DFT results

r2SCAN gives monoclinic Ba₄RhAg₂ [C2/m] an occupation n_5p per Ba atom of 6.0, a mean energy of the filled barium 5p states measured from the Fermi level of -14.10 eV, an occupation n_4d per Rh atom of 9.1, a mean energy of the filled rhodium 4d states measured from the Fermi level of -1.63 eV, an occupation n_4d per Ag atom of 9.9 and a mean energy of the filled silver 4d states measured from the Fermi level of -4.86 eV. r2SCAN+rVV10 predicts that C9H9N5O3 [Cc] has an occupation n_2p per N atom of 3.1 and an occupied N 2p band center relative to the valence band maximum of -4.78 eV. r2SCAN gives tetragonal YNi₄Zn₈ [I4/mmm] an occupation n_4d per Y atom of 2.7, a mean energy of the filled yttrium 4d states measured from the Fermi level of -2.65 eV, an occupation n_3d per Ni atom of 9.0, a mean energy of the filled nickel 3d states measured from the Fermi level of -1.81 eV, an occupation n_3d per Zn atom of 10 and a mean energy of the filled zinc 3d states measured from the Fermi level of -7.48 eV. r2SCAN predicts that TlGd(SeO4)2 [P-3m1] has an occupation n_6s per Tl atom of 2.0, an occupied Tl 6s band center relative to the valence band maximum of -1.61 eV, an occupation n_6p per Tl atom of 0.4, an occupied Tl 6p band center relative to the valence band maximum of -2.01 eV, an occupation n_5d per Gd atom of 1.1 and an occupied Gd 5d band center relative to the valence band maximum of -3.32 eV. r2SCAN predicts that orthorhombic BaRhPdAl₅ [Imm2] has an occupation n_5p per Ba atom of 5.9, a mean energy of the filled barium 5p states measured from the Fermi level of -13.17 eV, an occupation n_4d per Rh atom of 8.6, a mean energy of the filled rhodium 4d states measured from the Fermi level of -2.98 eV, an occupation n_4d per Pd atom of 9.3 and a mean energy of the filled palladium 4d states measured from the Fermi level of -4.19 eV. r2SCAN gives hexagonal Mg₃CoAl₃Ge₂ [P6̄2m] an occupation n_4p per Ge atom of 3.6 and a mean energy of the filled germanium 4p states measured from the Fermi level of -2.93 eV. r2SCAN predicts that Hf4SiC2Sb [P-6m2] has an occupation n_5d per Hf atom of 3.0, an occupation n_3p per Si atom of 2.8, a mean energy of the filled silicon 3p states measured from the Fermi level of -2.91 eV, an occupation n_2p per C atom of 3.3, a mean energy of the filled carbon 2p states measured from the Fermi level of -3.77 eV and an occupation n_5s per Sb atom of 1.5. r2SCAN+rVV10 predicts that monoclinic Li(O₂)₄ [P2/m] has an occupation n_2p per O atom of 3.9 and a mean energy of the filled oxygen 2p states measured from the Fermi level of -5.98 eV. r2SCAN+rVV10 predicts that monoclinic Tl₂PrNdS₄ [P2/m] has an occupation n_6s per Tl atom of 1.9, an occupied Tl 6s band center relative to the valence band maximum of -4.45 eV, an occupation n_6p per Tl atom of 0.9, an occupation n_5d per Pr atom of 1.8, an occupation n_5d per Nd atom of 1.8 and an occupation n_3p per S atom of 4.7. r2SCAN+rVV10 gives rhombohedral ZrHSeI [R3m] an occupation n_4d per Zr atom of 2.9, an occupied Zr 4d band center relative to the valence band maximum of -3.06 eV, an occupation n_1s per H atom of 1.2, an occupied H 1s band center relative to the valence band maximum of -4.64 eV, an occupation n_4p per Se atom of 4.5 and an occupied Se 4p band center relative to the valence band maximum of -2.01 eV. r2SCAN+U predicts that triclinic Zn₂Co₃O₈ [P1̄] has an occupation n_3d per Zn atom of 9.9, an occupied Zn 3d band center relative to the valence band maximum of -4.73 eV, an occupation n_3d per Co atom of 6.9, an occupied Co 3d band center relative to the valence band maximum of -3.55 eV, an occupation n_2p per O atom of 5.0 and an occupied O 2p band center relative to the valence band maximum of -3.36 eV. r2SCAN+rVV10 predicts that trigonal RbTlHgCl₆ [P312] has an occupation n_4p per Rb atom of 6.0, an occupied Rb 4p band center relative to the valence band maximum of -8.51 eV, an occupation n_6s per Tl atom of 1.0, an occupied Tl 6s band center relative to the valence band maximum of -5.87 eV, an occupation n_6p per Tl atom of 1.3 and an occupation n_5d per Hg atom of 10. r2SCAN predicts that NaAlCr2O8 [C2/m] has an occupation n_3p per Al atom of 0.6, an occupied Al 3p band center relative to the valence band maximum of -4.55 eV, an occupation n_3d per Cr atom of 3.9, an occupied Cr 3d band center relative to the valence band maximum of -3.94 eV, an occupation n_2p per O atom of 4.7 and an occupied O 2p band center relative to the valence band maximum of -2.45 eV. r2SCAN predicts that orthorhombic BaLaMg₆ [Amm2] has an occupation n_5p per Ba atom of 6.0, a mean energy of the filled barium 5p states measured from the Fermi level of -13.69 eV, an occupation n_5d per La atom of 3.2, a mean energy of the filled lanthanum 5d states measured from the Fermi level of -0.97 eV, an occupation n_4f per La atom of 0.1 and a mean energy of the filled lanthanum 4f states measured from the Fermi level of -0.60 eV. r2SCAN gives hexagonal ScWB₄ [P6/mmm] an occupation n_3d per Sc atom of 2.0, a mean energy of the filled scandium 3d states measured from the Fermi level of -3.52 eV, an occupation n_5d per W atom of 4.8, a mean energy of the filled tungsten 5d states measured from the Fermi level of -4.92 eV, an occupation n_2p per B atom of 2.5 and a mean energy of the filled boron 2p states measured from the Fermi level of -6.00 eV. r2SCAN gives CrRuAs2 [Pmn21] an occupation n_4p per As atom of 3.5 and a mean energy of the filled arsenic 4p states measured from the Fermi level of -3.99 eV.